Calculated properties

Compound & Space group & Functional & Remark & ScPb2NbO6–AlPb2NbO6 mixing energy (Pmm2 endmembers as reference) [meV per atom] \\
\hline
Nb2Pb4AlScO12 & Amm2 & PBE & doubtful: the cell and its end members may not have kept one structure & -6.641 \\